formula	symmetry	functional	remark	formation energy from the elements [eV/atom]	lab value
Na2TaNb5O16	P1	r2SCAN meta-GGA	-	-2.87	-
Ga2IClBr4	P1	HSE06+D3(BJ)	-	-1.06	-
barium cadmium oxide Ba2CdO3	P-3m1	SevenNet-0 (machine-learned potential)	-	-2.00	-
Ge2SnS3Se3	P3m1	HSE06+D3(BJ)	doubtful: it includes the strain energy of another functional's geometry	-0.34	-
Au4Ge4Bi3Sb	P3m1	HSE06 hybrid DFT	-	0.14	-
RaPbSO6	P312	HSE06 hybrid DFT	-	-1.25	-
Sc4Ir3	R-3m	DFT (PBEsol)	-	-0.88	-
Au2MgSiS4	Pmn21	HSE06 hybrid DFT	doubtful: it includes the strain energy of another functional's geometry	-0.61	-
ordered Lu2In0.5Ga0.5N3	P2/m	HSE06 hybrid DFT	-	-1.17	-
CaAg2In intermetallic	Fm-3m	vdW-DF-cx	-	-0.31	-
NaRhS2	P-3m1	DFT-LDA	doubtful: it includes the strain energy of another functional's geometry	-0.91	-
La3Tl3S3Te2Se	Cm	HSE06 hybrid DFT	-	-1.55	-
Y3NiAl5	P-62m	r2SCAN-L	-	-0.61	-
K2PBr5	I4mm	r2SCAN+D3(BJ)	-	-1.32	-
gold carbide Au3C	R-3m	DFT (PBEsol)	-	0.86	-
iron silicide Fe3Si4	I4/mmm	DFT (PBEsol)	-	-0.47	-
VTaCB	P-6m2	DFT (PBEsol)	-	-0.17	-
ZrPt2S5Se	Cm	DFT-LDA	-	-0.89	-
Hf2Zr3TiN6	P-62m	HSE06 hybrid DFT	-	-1.75	-
SrAuZn3 intermetallic	I4mm	optB86b-vdW	doubtful: it includes the strain energy of another functional's geometry	-0.40	-
AgCuAlGaTe4	I-4	SCAN	-	-0.31	-
hafnium tungsten vanadium carbide HfW2VC4	P4/mmm	PET-MAD-S 1.6 (machine-learned potential)	-	-0.30	-
MoSSe	Pnma	r2SCAN meta-GGA	-	-0.44	-
strontium calcium oxide SrCa5O6	C2/m	HSE06 hybrid DFT	-	-2.94	-
GaGeSb	P-3m1	HSE06 hybrid DFT	-	-0.08	-
TaNbMoPd	F-43m	WC	-	-0.10	-
gallium phosphide GaP	P42/mnm	HSE06 hybrid DFT	doubtful: it includes the strain energy of another functional's geometry	-0.42	GaP (cubic, F-43m): formation enthalpy -102 kJ/mol, or -0.529 eV/atom
Ru2CoAl4 intermetallic	R-3m	r2SCAN+rVV10	-	-0.46	-
Sn2OH2	C2/m	rVV10	-	-0.35	-
Sn2Pt2S4TeSe3	Cm	rVV10	-	-0.41	-
ordered Cd0.5Zn0.5Ga3	P4/mmm	HSE06 hybrid DFT	-	0.08	-
BeAg2SiSe4	I-4	DFT-LDA	-	-0.37	-